DFT results

We ran r²SCAN+rVV10 on rescaled r²SCAN geometries on N trapped at a vacancy of Co in CoSi [P213] (N next to 3 Si and 1 Co, including the vacancy's formation, N taken from N2 gas, removed Co referred to the pure element) (remark: not checked against measurements) and found that its solution energy without ZPE correction is 3.36 eV and its energy of dissolution (r2SCAN ZPVE included) is 3.39 eV. When an In atom (bonded to 5 O; 3.21 Å from the defect) at an O vacancy holding two H (charge +2; as one H on metal and a hydroxyl; the missing O was bonded to 1 In and 2 Ga; nearest metals Ga at 1.8 Å, Ga at 2.0 Å, In at 2.6 Å, In at 3.3 Å and In at 3.3 Å) in amorphous InGaO_x (In/Ga = 2/1) is calculated with LAK on r²SCAN geometries (remark: such values missed their lab check, which had only other elements; a learned potential made the glass; includes a lasting rearrangement of the glass), the quadrupole coupling constant C_Q of ¹¹⁵In is 149 MHz. We ran r²SCAN ΔSCF on an O atom (neighbours Ga at 1.80 Å (which has 4 O), Zn at 1.90 Å (4 O), Zn at 1.97 Å (5 O); 3.32 Å from the defect) at an O vacancy holding one H (charge +1; as H on metal; the missing O was bonded to 1 Ga and 3 Zn; nearest metals Zn at 1.6 Å, Ga at 2.3 Å, Zn at 2.5 Å, Ga at 3.0 Å and Zn at 3.2 Å) in amorphous indium gallium zinc oxide with an atomic ratio of In:Ga:Zn = 1:3:6 (remark: not checked against measurements; a learned potential made the glass; without the cell's charged background, about 0.2 eV higher per unit of positive charge) and found that its ΔE_B(O 1s) with respect to the pristine-film O average is -0.06 eV. We ran DD-PBE0 + transition-state theory with r²SCAN prefactors on interstitial H in amorphous InGaZnO4 of low density (5.24 g/cm³) (mean over samples) (remark: a learned potential made the glass; the activation energy is too high, to judge by measurements) and found that its lg(D / cm² s⁻¹) at 100 °C for q = +1 is -18.0, its lg(D / cm² s⁻¹) at 200 °C for q = +1 is -14.5, its lg(D / cm² s⁻¹) at 300 °C for q = +1 is -12.3 and its lg(D / cm² s⁻¹) at 400 °C for q = +1 is -10.8.